First-principles data

Within mBEEF, a neutral Hf-on-Ni antisite in tetragonal HfNi4Si2 (P4_2/mnm) (28-atom cell) is found to have a density of states within about 0.4 eV of the Fermi energy of 0.654 states/eV per atom.